Task: estimate the WC result for PtNi$_3$In$_4$ (space group R3, #146).
Answer: density of states within about 0.2 eV of the Fermi level 0.419 states/eV per atom